DFT results

Formula, Space group, Method, Result
Sr6RhAu intermetallic, #12, r²SCAN+rVV10, "electrons per atom (filled shells, Rh 4d) 9.2; band centre from the Fermi level (filled shells, Rh 4d) -1.82 eV; electrons per atom (filled shells, Au 5d) 9.9; band centre from the Fermi level (filled shells, Au 5d) -4.95 eV"
nickel gold antimonide (NiAu2Sb6), #162, r²SCAN+rVV10, "electrons per atom (filled shells, Ni 3d) 8.9; band centre from the Fermi level (filled shells, Ni 3d) -2.25 eV; electrons per atom (filled shells, Au 5d) 9.5; band centre from the Fermi level (filled shells, Au 5d) -5.51 eV; electrons per atom (filled shells, Sb 5s) 1.8; band centre from the Fermi level (filled shells, Sb 5s) -9.43 eV"
strontium tin telluride (SrSnTe3), #62, r²SCAN+rVV10, "electrons per atom (filled shells, Sn 5s) 1.6; band centre from the Fermi level (filled shells, Sn 5s) -7.06 eV; electrons per atom (filled shells, Sn 5p) 2.2; electrons per atom (filled shells, Te 5s) 1.8; band centre from the Fermi level (filled shells, Te 5s) -10.84 eV; electrons per atom (filled shells, Te 5p) 4.6"
Y2Au6Zn, P-3m1, r²SCAN, "electrons per atom (filled shells, Y 4d) 2.1; band centre from the Fermi level (filled shells, Y 4d) -3.10 eV; electrons per atom (filled shells, Au 5d) 9.7; band centre from the Fermi level (filled shells, Au 5d) -4.77 eV; electrons per atom (filled shells, Zn 3d) 10; band centre from the Fermi level (filled shells, Zn 3d) -7.62 eV"